Computed values

beta-Ga2O3 (C2/m), Te on O's site, charge +1, spin 1/2, on the O site with 3 Ga at a mean 1.91 Å, about Cs symmetry, nucleus: Ga with 3 O at 1.82 to 1.83 Å and 1 Te at 2.51 Å, 2.51 Å from the atom with the most spin / HSE06 (remark: this charge is never the stable one; the isotropic part lacks core polarization) / gallium-69 contact hyperfine constant -29.7 MHz / Ga-69 dipolar hyperfine constant A_dip (A∥ = A_iso + 2A_dip) -0.67 MHz
amorphous In-Ga-Zn oxide (In:Ga:Zn = 5:1:6), O atom (bonded to 3 In; to 4 In without the defect; 2.75 Å from the defect) at an O vacancy with one H 2.7 Å away (charge -1; as H on metal; the missing O was bonded to 1 In, 1 Ga and 1 Zn; the metals nearest to the vacant site are Ga at 1.6 Å, Zn at 1.7 Å, In at 2.3 Å, Zn at 3.2 Å and Zn at 3.7 Å) / LAK on r2SCAN geometries (remark: such values missed their lab check; a learned potential made the glass; it may ionize in a larger cell; metals trap two of the electrons, and in HSE06 such forms are almost never as stable as charge +1) / NQCC C_Q for ¹⁷O 4.88 MHz